We ran r2SCAN meta-GGA on HfNSc2 in C2/m, #12 (remark: the magnetic order is undecided) and found that its net magnetization is 0.07 T and its absolute spin polarisation at the Fermi level is 16 %. When CuFeO6Ru2 in C2/m, #12 is calculated with r2SCAN+U (remark: the magnetic order is undecided), the net magnetization is 0.17 T, the absolute spin polarisation at the Fermi level is 5 % and the energy change from FM to the most stable non-FM ordering is -1 meV per magnetic atom. When Ac2NiMnO6 in Fm-3m is calculated with r2SCAN+U, the net magnetization is 0.48 T and the energy change from FM to the most stable non-FM ordering is 48 meV per magnetic atom. When Co2Si in Pnma, #62 is calculated with r2SCAN meta-GGA, the net magnetization is 0.57 T, the absolute spin polarisation at the Fermi level is 29 % and the energy change from FM to the most stable non-FM ordering is 16 meV per magnetic atom. We ran r2SCAN meta-GGA on Co4Ir5Ni in P2/m, #10 and found that its net magnetization is 0.93 T, its absolute spin polarisation at the Fermi level is 37 % and its energy change from FM to the most stable non-FM ordering is 10.4 meV per magnetic atom. We ran r2SCAN meta-GGA on GaGdO2 in P21, #4 (remark: the magnetic order is undecided) and found that its net magnetization is 0.00 T and its absolute spin polarisation at the Fermi level is 0.00 %. When LaCoO3 in P-1 is calculated with r2SCANh, the net magnetization is 0.41 T and the energy change from FM to the most stable non-FM ordering is 15 meV per magnetic atom. In experiments on LaCoO3 (perovskite, pseudocubic), the saturation moment per atom is 0.7 μB (10 K, per Co, at 25 kOe in plane; epitaxial film, tensile-strained on SrTiO3/Si(100), SQUID magnetometry). When Te3YZr2 in P-6m2, #187 is calculated with r2SCAN+rVV10, the net magnetization is 0.00 T, the absolute spin polarisation at the Fermi level is 0.00 % and the energy change from FM to the most stable non-FM ordering is -10 meV per magnetic atom.